Simulation summary

At the HSE06@PBE level, NaNbS2 in P63/mmc (-0.75% biaxial strain in the (0001) plane) shows a calculated E_g (direct) of 1.853 eV. According to rVV10, ordered Ga₀.₅Al₀.₅P₀.₅Sb₀.₅ in Pmm2 has a calculated E_g (direct) of 0.290 eV.